Within HSE06, CuCdAlS3 (Cm) is found to have a theoretical widest gap near the Fermi level of 1.999 eV and a theoretical gap between filled and empty levels of 1.999 eV.